{"compound": "Ge2SbAuTe5", "space_group": "P3m1", "system": "-1% biaxial strain in the (0001) plane", "method": "rev-vdW-DF2", "volume per atom [Å³ per atom]": 27}
{"compound": "InAlPSb", "space_group": "Pmm2", "method": "PET-OMat-S (machine-learned potential)", "incompressibility [GPa]": 53}